First-principles data

| Crystal | System | Method | Wiberg bond order from Sn to F | Wiberg bond order from Sn to hydroxide |
|---|---|---|---|---|
| [SnF(OH)₂]⁻ anion in water | trigonal-pyramidal shape, multiplicity 1 | ωB97M-V/SMD//B3LYP-D4 with no outer waters | 0.43 | 0.59 |